Compound & Space group & Case & Functional & Remark & Result & lab value \\
\hline
Na$_{3}$Ag$_{3}$As$_{2}$ (sodium silver arsenide) & R$\bar{3}$m & - & the study of doping limits (r2SCAN, against HSE06's band edges) & - & E$_{CBM}$ − E$_{pin}$ for n-type doping -0.16 eV; p-type doping limit relative to the valence band maximum -0.33 eV & - \\
Cs$_{16}$Li$_{16}$Co$_{7}$O$_{28}$(CO$_{4}$) & P1 & - & r2SCAN+U & - & G 20 GPa; Young's modulus 51 GPa & - \\
CaTa4O11 & P6322 & - & DFT-r2SCAN & - & density 7.58 g/cm^3; energy above the lowest-energy combination of other phases -13 meV per atom; cohesive energy 7.29 eV/atom & density = 7.54 g/cm³ (calciotantite) \\
Sc-Pt-Al compound ScPtAl & Pnma & - & DFT-r2SCAN & - & density 8.47 g/cm^3; energy above the lowest-energy combination of other phases -94 meV per atom; cohesive energy 5.67 eV/atom; density of states at the Fermi level 0.43 per eV per atom & - \\
NaSc₂Ti₆Mo₂N₁₁ & #166 & - & DFT-r2SCAN & - & bulk modulus K 245 GPa & - \\
Ti$_{2}$InN MAX phase & - & - & DFT-r2SCAN & - & bulk modulus K 151 GPa & - \\
Ba2PtGe3 & P-62m & no spin & r2SCAN+rVV10 & - & density 7.15 g/cm^3; cohesive energy 4.48 eV/atom; density of states at the Fermi level 0.293 per eV per atom & - \\
Lu-Co-Ni compound Lu$_{15}$Co$_{16}$Ni$_{17}$ & F$\bar{4}$3m & neutral vacant nickel site (VNi), Ni-rich & DFT-r2SCAN & - & defect formation energy -0.07 eV & - \\
Hf-Re-Al compound Hf$_{2}$Re$_{3}$Al & P6$_{3}$/mmc & - & DFT-r2SCAN & - & density 15.44 g/cm^3; cohesive energy 7.03 eV/atom; density of states at the Fermi level 0.365 per eV per atom & - \\
Sc$_{17}$TaMo$_{2}$TcO$_{36}$ & P1 & - & DFT-r2SCAN & - & bulk modulus K 183 GPa & - \\
Ag$_{13}$Ta$_{12}$N$_{11}$ (silver tantalum nitride) & P$\bar{6}$m2 & - & DFT-r2SCAN & - & net magnetic moment μ 0.00 Bohr magnetons per atom & - \\
K4Li3Tl2Ga3F18 & P-3m1 & (10-11) surface & DFT-r2SCAN & - & specific surface energy 0.46 J/m² & - \\
ordered Mg$_{1.5}$Cd$_{0.5}$VF$_{6}$ & Cmm2 & (010) facet & r2SCAN+U & - & specific surface energy 0.74 J/m² & - \\
Th$_{2}$CuAl$_{2}$Si$_{3}$ (thorium copper aluminum silicide) & P3m1 & - & DFT-r2SCAN & - & atomic volume 20.6 Å3/atom & - \\
Ta$_{4}$MoC$_{5}$ (tantalum molybdenum carbide) & I4/m & (310) facet & DFT-r2SCAN & on (310), with the saddle 0.44 eV below the gas & energy barrier for dissociating gaseous H$_{2}$O on the surface (r²SCAN) 0.00 eV & - \\
LaTeBr & Pnma & - & r2SCAN+rVV10 & - & G 15 GPa; Young's modulus 40 GPa & - \\